According to DD-PBE0 on HSE06 geometries, B on Si's site next to Te on Si's site in diamond cubic Si [Fd-3m] (charge 0, spin 1/2, about Cs symmetry, nucleus: Si with 4 Si at 2.36 Å, 8.13 Å from the atom with the most spin) (remark: the cell is far too small for this state; sensitive to the k-mesh; the isotropic part lacks core polarization) has an isotropic ²⁹Si hyperfine coupling a of -18.2 MHz and an axial ²⁹Si hyperfine coupling b (A∥ = a + 2b) of -0.21 MHz. At the PBEsol on HSE06 geometries level, hafnium substituting for silicon paired with oxygen substituting for nitrogen in β-Si3N4 [P6_3/m] (charge 0, spin 1/2, on the N site with 3 Si at a mean 1.73 Å, about Cs symmetry, nucleus: Si with 4 N at 1.66 to 1.76 Å, 3.05 Å from the atom with the most spin, mean of 2 alike) (remark: this charge is never the stable one; the isotropic part lacks core polarization) shows an isotropic ²⁹Si hyperfine coupling a of -58.7 MHz and an axial ²⁹Si hyperfine coupling b (A∥ = a + 2b) of -2.80 MHz.